HSE06 hybrid DFT gives H interstitial near the a-SiO$_2$/β-Ga$_2$O$_3$(010) interface (amorphous SiO$_2$ layer, 1.6 Å away from interface 2, bonded to 1 oxygen when the charge is +1 and to 1 gallium when it is -1) (remark: one site in one model; one charge is only metastable; the H stays a proton, with its electrons on the stack's own atoms; this method missed its lab check; includes rebonding) a vertical level above valence band of β-Ga2O3 (charge 0 to +1) of 2.47 eV, a relaxation energy after the vertical transition (charge 0 to +1) of 1.94 eV and a mass-weighted displacement ΔQ between the charge states (+1/0) of 6.0 amu^½ Å.

HSE06 on r2SCAN+rVV10 geometries predicts that HfO$_2$ in the orthorhombic Pbcn structure with 6.25% La on the cation sublattice and 1.56% charge-compensating vacancies on the O sublattice (Hf$_{30}$La$_2$O$_{63}$ SQS supercell, one configuration, matched to the polar phase's (001) plane at -1% biaxial strain, own lowest-energy orientation) (remark: not checked against measurements) has a highest filled level relative to the polar Pca21 film's (aligned at the anions) of -0.23 eV and a lowest empty level relative to the polar Pca21 film's (aligned at the anions) of -0.35 eV.

r2SCAN meta-GGA gives Os (osmium) (P6$_3$/mmc) ([10$\bar{1}$0] tensile deformation with full transverse and shear relaxation) (remark: past the first instability in r2SCAN) a shortest Os-Os distance (among the unstrained crystal's neighbours, at the highest stress) of 2.63 Å and a longest Os-Os distance (among the unstrained crystal's neighbours, at the highest stress) of 3.09 Å.

HSE06 hybrid DFT gives the lanthanum–silicon complex (LaZr–SiHf) in HfZrO$_4$ (HZO) (Pc) (polar orthorhombic phase, Hf and Zr in alternate (001) planes, charge 0, spin 1/2, about C1 symmetry, nucleus: Zr with 7 O at 2.03 to 2.41 Å, 2.05 Å from the atom with the most spin) (remark: a lower, rearranged state exists) a net spin on the atom (in its Voronoi cell) of -0.008 electrons, a net s spin on the atom (in its PAW sphere) of -0.002 electrons and a net d spin on the atom (in its PAW sphere) of -0.007 electrons.

r2SCAN+rVV10 gives perovskite CaTiO3 with 1 Bi for Ca and 1 Na for Ca in 8 formula units (lowest arrangement found, stress-free, space group Pm) (remark: not checked against measurements) an effective coordination number of Bi of 7.8, a largest displacement of Bi from its ideal site of 0.31 Å, a mean bond length of Na of 2.504 Å, a shortest bond of Na of 2.315 Å, an effective coordination number of Na of 7.3 and a largest displacement of Na from its ideal site of 0.11 Å.

TASK on r2SCAN+rVV10 geometries gives 2H-MoTe2 (P63/mmc) with O on 6.25% of the Te sites (1.6×10²¹ cm⁻³) (bulk layered crystal, periodic array of neutral dopants, at the undoped r2SCAN+rVV10 lattice, no spin-orbit coupling) (remark: not checked against measurements) a shift on doping of the lowest level into which the conduction band edge splits of 0.107 eV, a spectral weight of the lowest level into which the conduction band edge splits of 71 %, a shift on doping of the second-lowest level into which the conduction band edge splits of 0.393 eV and a spectral weight of the second-lowest level into which the conduction band edge splits of 8 %.

DFT (PBEsol) predicts that germanium interfacial diffusion at the coincidence-lattice interface of Rh(111) against Al-terminated Al$_2$O$_3$(0001) in its α phase (coincidence-site match of 3:1 surface cells, θ = 30°, Al$_2$O$_3$ strain -2.2%, -2.2%) (remark: the same calculation in r2SCAN missed its lab check; an idealized interface; the cell's two interfaces act on each other across the thin layer) has a migration barrier of the pair of substitutional Ge and a vacancy on Rh sites (along [-101]) of 1.36 eV and a migration barrier of the pair of substitutional Ge and a vacancy on Rh sites (along [1-21]) of 1.36 eV.

PBEsol on r2SCAN geometries predicts that dissolved Be in ScAl (Pm$\bar{3}$m) (Δμ$_i$ ≤ 0 and vacancy E$_f$ ≥ 0 as the only bounds on the rich limits, no limits from other compounds) (remark: the same calculation in r2SCAN missed its lab check; this route is in doubt) has an equilibrium activation energy of diffusion by Al vacancies, from its most stable site (Sc-rich) of 3.23 eV and an equilibrium activation energy of diffusion by Al vacancies, from its most stable site (Al-rich) of 4.19 eV.

binary-encounter-Bethe (BEB) theory on G0W0 levels//ωB97X-D3(BJ) predicts that gaseous La(iPr-fmd) (name: (N,N'-diisopropylformamidinato)lanthanum) (remark: not checked against measurements; a ground state's spin is unsure) has a total electron-impact ionization cross section at 50 eV of 32.6 Å², a total electron-impact ionization cross section at 70 eV of 33.1 Å², a total electron-impact ionization cross section at 100 eV of 31.3 Å², a total electron-impact ionization cross section at 200 eV of 24.0 Å², a total electron-impact ionization cross section at 500 eV of 13.8 Å² and a total electron-impact ionization cross section at 1000 eV of 8.27 Å².

r2SCAN+rVV10 predicts that the band of the antisymmetric C-H stretch of CH3 bonded to N (the higher in wavenumber of 2 such; one mode per cell) at the reacting site after the step (O)2Hf(NEtMe)2* + H2O → (O)2Hf(NEtMe)(OH)* + HNEtMe (earlier: Hf(NEtMe)4 binds at O-H and loses NEtMe as HNEtMe, then the grafted group loses NEtMe as HNEtMe to another O-H) on a-SiO$_2$ with 4.1 surface OH sites per nm² (lateral cell size 1.5 nm²) (remark: one small patch, and a learned potential made the glass; the product may have lower forms) has a mean length of the stretching bonds of 1.094 Å and a Cartesian force constant between the bond's two atoms (along the bond) of 29.5 eV/Å².

r2SCAN molecular dynamics gives the recoil ejection of CuF from the surface of clean Cu(111) surface after addition of 6.1 F/nm² (CuF incl. shared ligands, outward surface-normal recoil of 5.356 eV (one trajectory), 9 Cu-Cu and 2 F-Cu surface bonds, Cu 1.44 Å below the top atom, 0.66 nm² cell, 0 K) (remark: may be off, as the trajectory didn't conserve energy well) a rise of the CuF (at 15.46 fs) of 0.530 Å, a rise of the CuF (at 31.11 fs) of 1.03 Å, a rise of the CuF (at 47.9 fs) of 1.50 Å, a rise of the CuF (at 70.34 fs) of 2.07 Å, a rise of the CuF (at 93.23 fs) of 2.56 Å and a rise of the CuF (at 119.38 fs) of 3.06 Å.

PBEsol ΔSCF on r2SCAN+rVV10 geometries predicts that a W atom (in Cl4W; bonded to 4 Cl, and to 2 Si and 2 Ti of the surface) of reacted WCl5 (split into Cl4W (on Si and Ti) and Cl (on Ti)) on clean C54-TiSi$_2$(001) (coverage = 0.64/nm2) (remark: not checked against measurements; the thin slab distorts; the surface is metastable, as it has a lower form; other products may be lower; about the mean of a spin-split line; less sure for a transition metal in a compound) has a core-level W 4f7/2 binding-energy shift (relative to W bonded to 6 F in gaseous WF6, after adding the adsorbate-free surface's work function) of -9.72 eV.

ωB97M-V//ωB97X-D3(BJ) gives the gas-phase dissociation Pt(NH2)(acac)⁺ → Pt(NH2)⁺ + acac (acac: acetylacetonato) (remark: not checked against measurements) a dissociation energy at 0 K of 4.22 eV.

r2SCAN meta-GGA gives a Zn atom (bonded to 4 O; 3.39 Å from the defect) at interstitial H (charge -1; as H on metal; nearest metals Zn at 1.7 Å, In at 1.9 Å, Zn at 2.9 Å, Zn at 3.4 Å and Ga at 3.5 Å) in a-InGaZnO (In:Ga:Zn = 2:1:3) (remark: such values missed their lab check; a learned potential made the glass; usually not the lowest form at this charge; includes a lasting rearrangement of the glass; the sign means little, as η is near 1) a quadrupole coupling C_Q of ⁶⁷Zn of -24.1 MHz and a field-gradient asymmetry η of 0.92.

ωB97X-D3(BJ) predicts that the vapor-phase conversion of Al(C$_2$H$_5$)$_3$ and CF$_3$ into Al(C$_2$H$_4$)(C$_2$H$_5$)$_2$ and CHF$_3$ by an abstraction mechanism has a C-H distance (reacting bond in the first reactant) of 1.10 Å, a C-H Mayer bond order (reacting bond in the first reactant) of 0.96, a Hirshfeld charge on the Al in the first reactant of 0.57 e and a Hirshfeld charge on the C at the reaction site in the first reactant of -0.12 e.

r2SCAN meta-GGA predicts that an O atom (bonded to 4 Zn; 2.97 Å from the defect) at an O vacancy holding two H (charge +2; as one H on metal and a hydroxyl; the missing O was bonded to 2 In and 2 Zn; nearest metals Zn at 1.8 Å, In at 2.4 Å, In at 2.4 Å, Zn at 2.8 Å and Zn at 3.6 Å) in amorphous indium zinc oxide with an atomic In:Zn ratio of 1:5 (remark: not checked against measurements; a learned potential made the glass; without the cell's charged background, about 0.2 eV higher per unit of positive charge; with the core hole its sign may differ) has an initial-state O 1s binding-energy shift (relative to its element's mean in the defect-free film) of 0.43 eV and an initial-state O 1s binding-energy shift (relative to the same atom without the defect) of 0.11 eV.

rev-vdW-DF2 predicts that Ni(CH$_2$CHCH) on Al-terminated Ni$_2$Al$_3$(10$\bar{1}$1) (remark: this method missed its lab check) has a formation energy (against Ni(s), CH4(g) and H2(g)) of 1.96 eV.

harmonic transition-state theory on rev-vdW-DF2 predicts that the surface reaction SiF* + H* → HF* + Si* on the Co/Si-terminated CoSi$_2$(110) surface (remark: this method missed its lab check on barriers) has a log10 of the forward rate constant in s⁻¹ (200 °C, per site at unit coverages) of -10.5, a log10 of the forward rate constant in s⁻¹ (300 °C, per site at unit coverages) of -6.3, a log10 of the forward rate constant in s⁻¹ (400 °C, per site at unit coverages) of -3.4 and a log10 of the backward rate constant in s⁻¹ (300 °C, per site at unit coverages) of 8.2.

PBEsol ΔSCF on r2SCAN geometries predicts that Si on Al's site next to interstitial H in zinc-blende AlAs (F-43m) (charge 0, atom: As with 1 Si at 2.39 Å and 3 Al at 2.47 Å, 2.4 Å from the defect) (remark: such values missed their lab check; one k-point can split like atoms by about 0.3 eV) has a core-level As 3d binding-energy shift (relative to the perfect crystal) of 0.21 eV.

PBEsol on HSE06 geometries predicts that La on Al's site next to interstitial Cu in α-Al2O3 (R-3c) (charge +3, spin 1, about C1 symmetry, nucleus: Cu with 6 O at 1.87 to 1.93 Å and 1 Al at 2.27 Å, part of the defect and with the most spin) has a net spin on the atom (in its Voronoi cell) of 0.868 electrons.

r2SCAN meta-GGA predicts that an O atom (bonded to 3 Ga; 3.70 Å from the defect) at interstitial H (charge +1; as a hydroxyl; nearest metals Ga at 2.5 Å, Ga at 2.6 Å, Ga at 2.6 Å, Ga at 2.7 Å and Ga at 3.3 Å) in amorphous gallium zinc oxide with an atomic Ga:Zn ratio of 5:1 (remark: such values missed their lab check; a learned potential made the glass; includes a lasting rearrangement of the glass) has a quadrupole coupling C_Q of ¹⁷O of 5.07 MHz and a field-gradient asymmetry η of 0.70.

HSE06 ΔSCF on r2SCAN+rVV10 geometries gives a surface Hf atom (bonded to 7 O; 1.8 Å below the adsorbate-free surface's top heavy atom) beside intact adsorbed NbCl5 on hydroxylated monoclinic HfO2(-111), with 2.3 terminal OH and 2.3 bridging OH per nm² (coverage 0.76 per nm²) (remark: its lab check passed, but had no case like this; a bond of the surface opens; less sure for a transition metal in a compound) a core-level Hf 4f7/2 binding-energy shift (relative to the substrate's own line) of 0.19 eV.

HSE06 hybrid DFT gives Ni on Sn's site in rutile SnO2 (P42/mnm) (net spin 0 μB at charge 0 and 1 μB at charge -1, in a metastable form at charge -1) a mass-weighted displacement ΔQ between the charge states (0/-1) of 1.70 amu^½ Å and a largest displacement of an atom between the charge states (0/-1) of 0.15 Å.

r2SCAN-D4/SMD//B3LYP-D4 with 12 explicit outer waters predicts that the aqueous equilibrium [Ni(C2H3O2)2(H2O)3] + C2H3O2⁻ ⇌ [Ni(C2H3O2)3(H2O)3]⁻ (ligand, in any protonation state: acetate) (remark: the same calculation in ωB97M-V/SMD missed its lab check; the method's mean absolute error on like measurements is 2.9 log units) has a log10 of the binding constant at 25 °C of 2.9.

RPBE on r2SCAN+rVV10 geometries gives tetragonal (P4mm) KNbO$_3$(001) sandwiched between short-circuited Rh(001) electrodes (film: 16 cation layers, terminations: NbO$_2$ (bottom) and KO (top), electrodes: fcc Rh strained to the film, model: abrupt single-domain, polarization: up, spontaneously reversed from down) (remark: not checked against measurements; a band edge is near the Fermi level in r2SCAN+rVV10, so carriers may spill into the film) an out-of-plane electric field in the film (negative if it opposes the polarization) of -0.4 MV/cm.

HSE06 on r2SCAN+rVV10 geometries gives polar o-ZrO$_2$ with 6.25% of the cations replaced by Nd and 1.56% of the O sites left vacant as compensation ((111) layer, -2% biaxial strain, one quasi-random Zr$_{30}$Nd$_2$O$_{63}$ structure, lowest polarization-inversion path found with no constraint on the path, 32 formula units) (remark: 4f levels left out) a computed band gap (at the transition state) of 4.97 eV.

r2SCAN meta-GGA predicts that yttrium diffusion along the CSL heterointerface of Rh(111) and O-terminated low-quartz SiO$_2$(0001) (coincidence-site match of 13:4 surface cells, θ = 13.9°, SiO$_2$ strain -1.5%, -1.5%) (remark: this method missed its lab check; an idealized interface; metastable, as the host can rebuild around the defect; the defect probably lies lower away from the interface) has an energy of the Y interstitial or interstitialcy above the most stable state of Y there of 0.89 eV.

ωB97M-V/SMD//B3LYP-D4 gives the third TS of the aqueous Si(OH)$_2$F-OSi(OH)$_3$ + HF reaction (Si-O bond-breaking pathway, cluster model of SiO$_2$) (2 further explicit waters, etchant at 1 mol/L, associative path; at this point: Si-O breaks) a Si-O Wiberg bond order (bond to the leaving group) of 0.26, an intrinsic atomic orbital charge on the central Si of 2.00 e and an intrinsic atomic orbital charge on the leaving O of -0.87 e.

r2SCAN with half a core hole gives an O atom (neighbours Zn at 1.89 Å (which has 3 O), Zn at 1.96 Å (4 O), Zn at 2.00 Å (4 O), Zn at 2.04 Å (4 O); 2.74 Å from the defect) at an O vacancy (charge +2; the missing O was bonded to 1 In and 3 Zn; nearest metals Zn at 2.0 Å, Zn at 2.5 Å, In at 2.5 Å, Zn at 2.9 Å and Zn at 3.2 Å) in low-density a-InGaZnO$_4$ model with ρ = 4.75 g·cm⁻³ (1 eV smearing, energy calibration from the experimental ZnO peak position) (remark: such values missed their lab check; a learned potential made the glass) an onset of the O K-edge absorption (where the cross-section reaches 0.25 Mb) of 532.01 eV, a centroid of the O K-edge absorption (over 528 to 548 eV) of 539.03 eV, a peak energy of the O K-edge absorption (1st of 3 peaks) of 534.1 eV, a peak energy of the O K-edge absorption (2nd of 3 peaks) of 537.4 eV and a peak energy of the O K-edge absorption (3rd of 3 peaks) of 546.6 eV.

DFT (PBEsol) gives perovskite NaTaO3 ((001) film at +2% biaxial strain, space group Cm) (remark: not checked against measurements) a strain energy relative to the stress-free cell of 41.0 meV per formula unit and a mean in-plane stress (positive if tensile) of 5.3 GPa.

transition-state theory with Eckart tunneling on ωB97M-V//ωB97X-D3(BJ) predicts that the abstraction Sn(CH$_3$)$_4$(g) + H(g) → Sn(CH$_2$)(CH$_3$)$_3$(g) + H$_2$(g) has a log10 of the reaction probability per collision (100 °C, high-pressure limit) of -6.6, a log10 of the reaction probability per collision (200 °C, high-pressure limit) of -5.6, a log10 of the reaction probability per collision (300 °C, high-pressure limit) of -4.9 and a log10 of the reaction probability per collision (400 °C, high-pressure limit) of -4.4.

ωB97M-V/C-PCM//B3LYP-D4 predicts that Si-N bond breaking by H$_2$PO$_4$⁻(aq) in SiCN modeled as a Si(CH$_3$)(NH$_2$)$_2$-NHSiH$_3$ cluster (3 extra explicit H2O, [etchant] = 1 M, associative pathway) (remark: this method missed its lab check; probably overstates the barrier, as another protonated group would leave first; ωB97M-V's Si-N barriers are far below those from measured etch rates) has a Gibbs energy barrier at 25 °C (largest rise from the reactants or any minimum reached first, even off the path) of 41.2 kJ/mol and a log10 of the Eyring rate per bond in s⁻¹ (25 °C, 1 mol/L of etchant) of 5.6.